With MACE-MPA-0 (machine-learned potential), we obtain for a substitutional lutetium impurity at the strontium site in hexagonal SrLiP in P-6m2, no. 187 (1 out of 8) a ΔE_sub of 0.37 eV. Calculations on W substituting for Mn in MnGa4 in R-3m (1 in 6) with GGA-PBEsol yield a length of lattice vector a of 7.875 angstrom, a c of 4.822 angstrom, an average bond length at the dopant site (8 nearest neighbors) of 2.486 angstrom and a lattice volume change on a per-atom basis of 2.837 %. With SevenNet-0 (machine-learned potential), we obtain for HgZn2S3 in R3m an elastic stiffness constant C44 of 19.02 GPa, a VRH Poisson's ratio of 0.337, a v_L (polycrystal) of 4.079 km s⁻¹, a transverse elastic wave velocity in the polycrystal of 2.024 km s⁻¹ and a Debye characteristic temperature from elastic data of 240.1 K. With r2SCAN+rVV10, we obtain for a neutral Ni vacancy in Ni2Cu7 in P-31m (27-atom cell) a density of states within about 0.4 eV of the Fermi energy of 0.510 states/eV per atom. Calculations on a substitutional cadmium impurity at the silver site in monoclinic Ag2Pt7La3 in C2/m, no. 12 (1 out of 6) with HSE (remark: doubtful: the average over energy may be far from the value at the Fermi level itself, and can even change the other way) yield a density of states within about 0.4 eV of the Fermi energy of 0.414 states/eV per atom. Calculations on the (001) surface of NiFe2Se4 in C2/m (15.6 Å film) with r²SCAN (remark: doubtful: it includes the strain energy of another functional's geometry) yield an E_surf of 0.79 J/m². With PET-OMat-S (machine-learned potential), we obtain for Ru4FeIr4 in I4/mmm a V/N of 13.8 Å3/atom. Calculations on monoclinic Al4Pt11Sn in Pm, no. 6 (dopants close together) with r²SCAN yield a density of states within about 0.4 eV of the Fermi energy of 0.242 states/eV per atom.